## Si<sub>2</sub>N<sub>2</sub>O(110) slab (space group Cmc2<sub>1</sub>, No. 36), 9.4 Å slab
PBE+D4 results
ionisation energy: 6.68 eV

## 4H-SiC (space group P63mc), neutral C-on-Si antisite (site 2 of 2), 32-atom cell
PBE results
calculated max. energy gap near E<sub>F</sub>: 1.465 eV
calculated energy gap between occupied and unoccupied states: 1.465 eV
measured: undoped SiC (4H, P63mc): band gap = 3.3 eV

## wurtzite AlAs (space group P6<sub>3</sub>mc, No. 186), neutral native As interstitial, Al-rich case, periodic cell with 36 atoms
PET-OMat-S (machine-learned potential) results
defect formation enthalpy ΔH<sub>f</sub>: 3.84 eV

## m-HfO<sub>2</sub>
PBEsol results
calculated energy gap: 3.96 eV
measured: band gap = 5.8 eV (monoclinic)

## ZrSnS4, sheet
PBE results
ionisation energy: 6.60 eV

## MoN (space group P63/mmc), neutral Mo vacancy (site 1 of 2), 32-atom cell, N-rich
PBE results
defect formation enthalpy ΔH<sub>f</sub>: 0.20 eV

## FeTi<sub>2</sub>S<sub>4</sub>(001) slab (space group C2/m, No. 12), 15.2 Å slab
PBEsol results
remark: doubtful
E<sub>vac</sub> − E<sub>F</sub>: 5.04 eV

## ordered Mo<sub>0.5</sub>W<sub>0.5</sub>S<sub>0.5</sub>Se<sub>1.5</sub> (space group P3m1, No. 156), neutral antisite S on the W sublattice, cell size N<sub>atoms</sub> = 24
HSEsol results
remark: doubtful
net spin magnetisation per cell: 0.499 μ_B
largest single-site spin moment (m<sub>max</sub>): 0.051 μ_B